crystal; system; functional; computed energy band gap [eV]
cubic monocalcium silicate perovskite; uniaxial [001] strain of +1%; DSH; 7.21